| formula | case | method | result |
|---|---|---|---|
| rock-salt MgO | nitrogen–titanium complex (NO–TiMg), charge +2, spin 1/2, about C2v symmetry, nucleus: O with 6 Mg at 2.09 to 2.16 Å, 2.91 Å from the atom with the most spin, mean of 2 alike | DFT-HSE06 | principal ¹⁷O hyperfine value (smallest in size) -1.10 MHz; principal ¹⁷O hyperfine value (middle in size) -1.10 MHz; principal ¹⁷O hyperfine value (largest in size) -29.3 MHz; core-polarization part of the isotropic ¹⁷O hyperfine coupling 7.76 MHz |
| NH2 on the methylcyclopentadienyl-modified Rh(111) slab (initial MeCp surface density 1.9 per nm²) | surface cell area 1.57 nm² | rev-vdW-DF2 | shortest bond from adsorbate N to surface Rh 2.07 Å; N-H bond length within the adsorbate 1.02 Å |